{"formula": "Pnma Ca2GeO4(010) on Cm ScAl3N4(010) [wurtzite (11-20)]", "xc": "r2SCAN+rVV10 with HSE06 band edges", "valence offset (film less substrate) [eV]": -1.49, "conduction offset (film less substrate) [eV]": -1.08}